First-principles data

clean Ge(111)-2×2 with adatoms, reaction SiH2Br2(g) → SiH2Br* + Br* (dissociative adsorption; SiH2Br goes to the Ge rest atom and Br to the Ge adatom) at an adatom and the nearest rest atom (bare Ge and bare Ge), 1.66 nm² cell / r2SCAN+rVV10 / d(Si–Ge) at the TS (bond formed) 2.76 Å / d(Br–Ge) at the TS (bond formed) 2.95 Å / transition-state interatomic distance of the Si–Br bond broken in the reaction 2.41 Å / lower bound on the size of the imaginary frequency along the reaction coordinate at the TS 84 1/cm